Simulation summary

single Mo atom adsorbed at the B step edge (triangular microfacet) of Ru(0001) by RPBE (remark: the same calculation in r2SCAN+rVV10 missed its lab check on metal adatoms) -> ΔE_ads at the bottom of the step, from the free atom (negative for exothermic adsorption) -5.111 eV
single Ru atom adsorbed at the B step edge (triangular microfacet) of Cu(111) by RPBE (remark: the same calculation in r2SCAN+rVV10 missed its lab check on metal adatoms; the adatom is metastable, as it's lower once it enters or rearranges the surface) -> ΔE_ads at the bottom of the step, from the free atom (negative for exothermic adsorption) -3.663 eV
stepped Mo(110) with a single Mo adatom and a close-packed step having Mg at every second edge position by DFT-PBEsol (remark: the same calculation in r2SCAN+rVV10 missed its lab check on metal adatoms; the adatom is metastable, as it's lower once it enters or rearranges the surface; the added element's arrangement is assumed) -> ΔE_ads at the bottom of the step, from the free atom (negative for exothermic adsorption) -6.617 eV
lone Ni adatom at an A-type step edge on the Ni(111) surface by RPBE (remark: the same calculation in r2SCAN+rVV10 missed its lab check on metal adatoms) -> ΔE_ads at the bottom of the step, from the free atom (negative for exothermic adsorption) -3.874 eV
one adsorbed Ir atom at a B-type step (triangular microfacet) of Ir(111) with an alternating Ir–Si step edge by RPBE (remark: the same calculation in r2SCAN+rVV10 missed its lab check on metal adatoms; the adatom is metastable, as it's lower once it enters or rearranges the surface; the added element's arrangement is assumed) -> ΔE_ads at the bottom of the step, from the free atom (negative for exothermic adsorption) -6.014 eV
isolated Rh adatom at a close-packed step edge of W(110) by RPBE (remark: the same calculation in r2SCAN+rVV10 missed its lab check on metal adatoms) -> ΔE_ads at the bottom of the step, from the free atom (negative for exothermic adsorption) -5.828 eV
one adsorbed Rh atom at a B-type step (triangular microfacet) of Rh(111) with an alternating Rh–Mn step edge by RPBE (remark: the same calculation in r2SCAN+rVV10 missed its lab check on metal adatoms; the adatom is metastable, as it's lower once it enters or rearranges the surface; the added element's arrangement is assumed) -> ΔE_ads at the bottom of the step, from the free atom (negative for exothermic adsorption) -4.421 eV
single Co atom adsorbed at the B step edge (triangular microfacet) of Al(111) by DFT-PBEsol (remark: the same calculation in r2SCAN+rVV10 missed its lab check on metal adatoms; the adatom is metastable, as it's lower once it enters or rearranges the surface) -> ΔE_ads at the bottom of the step, from the free atom (negative for exothermic adsorption) -5.687 eV
single Ni adatom at an A step (with a square microfacet) of Co(0001) by RPBE (remark: the same calculation in r2SCAN+rVV10 missed its lab check on metal adatoms) -> ΔE_ads at the bottom of the step, from the free atom (negative for exothermic adsorption) -4.038 eV